Calculated properties

compound, space group, theory, ΔEf [eV per atom]
KMoCl6, R-3, LDA, -1.3